monoclinic Ta2P3 [C2/m], on the lattice of W2P3 / r2SCAN meta-GGA / mean distance to the nearest neighbour 2.392 Å / mean distance from the Ta site to its 6 nearest neighbours 2.481 Å
rhombohedral Cd3Hg2Se5 [R3m], on the lattice of Hg2Zn3Se5 / r2SCAN meta-GGA / mean distance to the nearest neighbour 2.539 Å / mean distance from the Cd site to its 4 nearest neighbours 2.538 Å
GaP [Pa-3], on the lattice of GaAs / r2SCAN meta-GGA / mean distance to the nearest neighbour 2.348 Å / mean distance from the P site to its 4 nearest neighbours 2.479 Å
orthorhombic ScSi2 [Cmcm], +1.5% shear strain between [010] and [100] / r2SCAN meta-GGA / mean distance to the nearest neighbour 2.567 Å / shortest distance from Sc to its first shell of neighbours 2.726 Å / longest distance from Sc to its first shell of neighbours 2.950 Å
monoclinic TaLaBa2O6 [P2_1/c], +2.4% biaxial strain in the (010) plane, other dimensions held / HSE06 hybrid DFT / mean distance to the nearest neighbour 2.211 Å / shortest distance from La to its first shell of neighbours 2.408 Å / longest distance from La to its first shell of neighbours 2.455 Å
rhombohedral GaPd6Ba2As [R-3m], -1.5% uniaxial strain along [0001], other dimensions held / r2SCAN meta-GGA / mean distance to the nearest neighbour 2.609 Å / shortest distance from Ga to its first shell of neighbours 2.488 Å / longest distance from Ga to its first shell of neighbours 2.488 Å
Mo10Si6C [P-31m], on the lattice of Nb10Si6C / r2SCAN meta-GGA / mean distance to the nearest neighbour 2.448 Å / mean distance from the Mo site to its first shell of neighbours 2.582 Å
monoclinic Rb2GeCl4 [C2/m], on the lattice of Rb2SnCl4 / r2SCAN meta-GGA / mean distance to the nearest neighbour 2.902 Å / mean distance from the Ge site to its 6 nearest neighbours 2.747 Å